crystal; symmetry; functional; result
Pd2GaSi; Fm-3m; r2SCAN meta-GGA; E_form -0.38 eV atom⁻¹
Rb3GeS3; C2/m; r²SCAN+rVV10; E_form -1.08 eV atom⁻¹
TlBi; P4/mmm; r²SCAN+rVV10; "mass per unit volume 11.07 g/cm^3; cohesive energy of the solid 2.42 eV atom⁻¹; DOS at EF 0.484 per eV per atom"
BiPtSe; P2_13; r²SCAN+rVV10; "mass per unit volume 11.83 g/cm^3; formation energy with respect to competing phases -32 meV per atom; cohesive energy of the solid 4.18 eV atom⁻¹; DOS at EF 0.46 per eV per atom"
Th3Cd2C; P4_132; r2SCAN meta-GGA; calculated bandgap 0.00 eV
Li2TaSbO6; P2/c; r2SCAN meta-GGA; "high-frequency relative permittivity 3.83; lowest zone-center optical phonon frequency 45 cm⁻¹; highest zone-centre phonon wavenumber with the longitudinal-optical (LO) correction 837 cm⁻¹; lowest polar phonon frequency 77 cm⁻¹; zero-frequency birefringence 1.95"
YSb2O6; P-31m; DFT (PBEsol); average volume per atom 13.5 Å³/atom
high-temperature monoclinic bismuth orthophosphate; -; r2SCAN meta-GGA; "high-frequency relative permittivity 3.79; lowest zone-center optical phonon frequency 51 cm⁻¹; highest zone-centre phonon wavenumber with the longitudinal-optical (LO) correction 1164 cm⁻¹"